Computed values

Formula, Symmetry, Method, r2SCAN-calculated ε_inf
tetragonal MgK2H4, "I4/mmm, no. 139", r2SCAN meta-GGA, 2.96
KScSi2O5(OH)2, P21, r2SCAN meta-GGA, 2.65